compound; space group; theory; elastic stiffness constant C33 [GPa]; elastic stiffness constant C44 [GPa]; Poisson's ratio (Voigt–Reuss–Hill average); longitudinal sound speed in the polycrystalline material [km/s]; transverse acoustic velocity vT in polycrystalline form [km/s]; elastic Debye temperature θD [K]
V2WMo2; R-3m, rhombohedral; DFT (PBEsol); 355.7; 118.5; 0.330; 5.926; 2.985; 409.7
La6In2Al; P-62m; DFT (PBEsol); 51.14; 19.83; 0.383; 3.026; 1.319; 140.5